Computed values

At the r2SCANh level, ordered In0.75Al0.25Sb0.5P0.5 [Amm2] shows a theoretical E_gap of 0.67 eV.

According to DFT (r2SCAN), the rubidium mercury fluoride Rb2HgF4 [I4/mmm] has a theoretical E_gap of 2.35 eV.